Simulation summary

the Si–N bond-breaking reaction between H3PO4 and Si(NH2)(OH)2-N(SiH3)2 (silicon nitride in the cluster approximation) under aqueous conditions (3 further explicit waters, etchant at 1 mol/L, associative path) was studied in ωB97M-V/SMD//B3LYP-D4 (remark: this method missed its lab check; probably overstates the barrier, as another protonated group would leave first; ωB97M-V's Si-N barriers are far below those from measured etch rates), where its gas-phase electronic part of the Gibbs energy barrier at 25 °C equals 45.5 kJ/mol, its continuum solvation part of the Gibbs energy barrier at 25 °C equals 7.9 kJ/mol, its zero-point part of the Gibbs energy barrier at 25 °C equals -9.0 kJ/mol, its thermal enthalpy part of the Gibbs energy barrier at 25 °C equals -2.7 kJ/mol and its entropic (-TΔS) part of the Gibbs energy barrier at 25 °C equals 6.3 kJ/mol. Within ωB97M-V/SMD//B3LYP-D4, the aqueous oxidation of the Si-H bond of Si(GeH3)2(OH)-H (a cluster model of SiGe) by H2O2 (3 further explicit waters, etchant at 1 mol/L, multistep oxidation) (remark: this method missed its lab check) is found to have a gas-phase electronic part of the Gibbs energy barrier at 25 °C of 25.9 kJ/mol, a continuum solvation part of the Gibbs energy barrier at 25 °C of 42.7 kJ/mol, a zero-point part of the Gibbs energy barrier at 25 °C of -3.4 kJ/mol, a thermal enthalpy part of the Gibbs energy barrier at 25 °C of 0.0 kJ/mol and an entropic (-TΔS) part of the Gibbs energy barrier at 25 °C of 52.9 kJ/mol. the aqueous cleavage of the Si-O bond of SiF3-OSO2OH (a cluster model of SiO2 in sulfuric acid) by F⁻ (3 further explicit waters, etchant at 1 mol/L, associative path) was studied in ωB97M-V/SMD//B3LYP-D4 (remark: this method missed its lab check), where its gas-phase electronic part of the Gibbs energy barrier at 25 °C equals -58.7 kJ/mol, its continuum solvation part of the Gibbs energy barrier at 25 °C equals 79.0 kJ/mol, its zero-point part of the Gibbs energy barrier at 25 °C equals -1.0 kJ/mol, its thermal enthalpy part of the Gibbs energy barrier at 25 °C equals -1.0 kJ/mol and its entropic (-TΔS) part of the Gibbs energy barrier at 25 °C equals 2.6 kJ/mol. Si-O bond breaking by OH⁻ in the water-solvated Si(CH3)2(OH)-OSiH3 cluster model of a low-permittivity organosilicate (3 further explicit waters, etchant at 1 mol/L, associative path) was studied in ωB97M-V/SMD//B3LYP-D4 (remark: this method missed its lab check), where its gas-phase electronic part of the Gibbs energy barrier at 25 °C equals 42.4 kJ/mol, its continuum solvation part of the Gibbs energy barrier at 25 °C equals 13.9 kJ/mol, its zero-point part of the Gibbs energy barrier at 25 °C equals -1.4 kJ/mol, its thermal enthalpy part of the Gibbs energy barrier at 25 °C equals -3.7 kJ/mol and its entropic (-TΔS) part of the Gibbs energy barrier at 25 °C equals 10.1 kJ/mol. the aqueous cleavage of the Ge-H bond of Ge(GeH3)2(SiH3)-H (a cluster model of SiGe) by HF (3 further explicit waters, etchant at 1 mol/L, direct path with no adduct) was studied in ωB97M-V/SMD//B3LYP-D4 (remark: this method missed its lab check; ωB97M-V's barriers for Ge and SiGe are far above those from measured etch rates), where its gas-phase electronic part of the Gibbs energy barrier at 25 °C equals 186.6 kJ/mol, its continuum solvation part of the Gibbs energy barrier at 25 °C equals -79.2 kJ/mol, its zero-point part of the Gibbs energy barrier at 25 °C equals -7.2 kJ/mol, its thermal enthalpy part of the Gibbs energy barrier at 25 °C equals 3.9 kJ/mol and its entropic (-TΔS) part of the Gibbs energy barrier at 25 °C equals 43.4 kJ/mol. the aqueous cleavage of the Si-Si bond of SiH2-SiH2 in the ring SiH2(SiH2)3 (a cluster model of amorphous silicon) by water (3 further explicit waters, in pure water, direct path with no adduct) was studied in ωB97M-V/SMD//B3LYP-D4 (remark: this method missed its lab check), where its gas-phase electronic part of the Gibbs energy barrier at 25 °C equals 173.7 kJ/mol, its continuum solvation part of the Gibbs energy barrier at 25 °C equals -121.3 kJ/mol, its zero-point part of the Gibbs energy barrier at 25 °C equals -1.9 kJ/mol, its thermal enthalpy part of the Gibbs energy barrier at 25 °C equals 0.8 kJ/mol and its entropic (-TΔS) part of the Gibbs energy barrier at 25 °C equals 37.8 kJ/mol. the aqueous cleavage of the Ge-Ge bond of GeH3-GeH3 (a cluster model of germanium) by HF (3 further explicit waters, etchant at 1 mol/L, direct path with no adduct) was studied in ωB97M-V/SMD//B3LYP-D4 (remark: this method missed its lab check; ωB97M-V's barriers for Ge and SiGe are far above those from measured etch rates), where its gas-phase electronic part of the Gibbs energy barrier at 25 °C equals 159.8 kJ/mol, its continuum solvation part of the Gibbs energy barrier at 25 °C equals -36.0 kJ/mol, its zero-point part of the Gibbs energy barrier at 25 °C equals -8.8 kJ/mol, its thermal enthalpy part of the Gibbs energy barrier at 25 °C equals 3.5 kJ/mol and its entropic (-TΔS) part of the Gibbs energy barrier at 25 °C equals 37.7 kJ/mol. Within ωB97M-V/SMD//B3LYP-D4, the aqueous cleavage of the Sn-O bond of Sn(OH)3-OIn(OH)2(H2O) (a cluster model of an oxide of In, Ga, Zn or Sn, such as IGZO or ITO) by HF (3 further explicit waters, etchant at 1 mol/L, a path on which the metal first binds the new group) (remark: this method missed its lab check; the metal has fewer neighbors than in many solids, so may react far more easily than its film; the metal may hold too few waters; ωB97M-V's barriers on metals are below measured ones; forms with a further bridge, which can be much lower, were left out) is found to have a gas-phase electronic part of the Gibbs energy barrier at 25 °C of 69.4 kJ/mol, a continuum solvation part of the Gibbs energy barrier at 25 °C of -18.8 kJ/mol, a zero-point part of the Gibbs energy barrier at 25 °C of 0.9 kJ/mol, a thermal enthalpy part of the Gibbs energy barrier at 25 °C of -1.8 kJ/mol and an entropic (-TΔS) part of the Gibbs energy barrier at 25 °C of 3.1 kJ/mol. the aqueous cleavage of the Si-O bond of SiF3-OSiH3 (a cluster model of SiO2) by NH2O⁻ (3 further explicit waters, etchant at 1 mol/L, associative path) was studied in ωB97M-V/SMD//B3LYP-D4 (remark: this method missed its lab check), where its gas-phase electronic part of the Gibbs energy barrier at 25 °C equals 92.1 kJ/mol, its continuum solvation part of the Gibbs energy barrier at 25 °C equals -15.9 kJ/mol, its zero-point part of the Gibbs energy barrier at 25 °C equals -15.2 kJ/mol, its thermal enthalpy part of the Gibbs energy barrier at 25 °C equals 1.5 kJ/mol and its entropic (-TΔS) part of the Gibbs energy barrier at 25 °C equals -4.3 kJ/mol. the aqueous cleavage of the Si-C bond of Si(OH)3-CH2SiH3 (a cluster model of SiC or SiCO) by HF2⁻ (no further explicit waters, etchant at 1 mol/L, associative path) was studied in ωB97M-V/SMD//B3LYP-D4 (remark: this method missed its lab check; B3LYP-D4 and ωB97M-V disagree, so the saddle may be misplaced; with so few waters the separated reactants lie too high, so the etchant seems too reactive), where its gas-phase electronic part of the Gibbs energy barrier at 25 °C equals 98.0 kJ/mol, its continuum solvation part of the Gibbs energy barrier at 25 °C equals 27.0 kJ/mol, its zero-point part of the Gibbs energy barrier at 25 °C equals -4.6 kJ/mol, its thermal enthalpy part of the Gibbs energy barrier at 25 °C equals 0.2 kJ/mol and its entropic (-TΔS) part of the Gibbs energy barrier at 25 °C equals 1.0 kJ/mol. the Si-N cleavage reaction in silicon nitride wet etching by aqueous HF2⁻ (model cluster Si(NH2)2F-NHSiH3) (no further explicit waters, etchant at 1 mol/L, associative path) was studied in ωB97M-V/SMD//B3LYP-D4 (remark: this method missed its lab check; probably overstates the barrier, as another protonated group would leave first; with so few waters the separated reactants lie too high, so the etchant seems too reactive; ωB97M-V's Si-N barriers are far below those from measured etch rates), where its gas-phase electronic part of the Gibbs energy barrier at 25 °C equals 8.4 kJ/mol, its continuum solvation part of the Gibbs energy barrier at 25 °C equals 50.9 kJ/mol, its zero-point part of the Gibbs energy barrier at 25 °C equals -9.5 kJ/mol, its thermal enthalpy part of the Gibbs energy barrier at 25 °C equals 1.3 kJ/mol and its entropic (-TΔS) part of the Gibbs energy barrier at 25 °C equals -1.5 kJ/mol. the splitting of the Ge–H bond in Ge(GeH3)F2–H (a cluster mimicking Ge) on reaction with HF under aqueous conditions (3 further explicit waters, etchant at 1 mol/L, associative path) was studied in ωB97M-V/SMD//B3LYP-D4 (remark: this method missed its lab check; ωB97M-V's barriers for Ge and SiGe are far above those from measured etch rates), where its gas-phase electronic part of the Gibbs energy barrier at 25 °C equals 62.4 kJ/mol, its continuum solvation part of the Gibbs energy barrier at 25 °C equals 11.7 kJ/mol, its zero-point part of the Gibbs energy barrier at 25 °C equals -4.8 kJ/mol, its thermal enthalpy part of the Gibbs energy barrier at 25 °C equals 2.7 kJ/mol and its entropic (-TΔS) part of the Gibbs energy barrier at 25 °C equals 44.8 kJ/mol.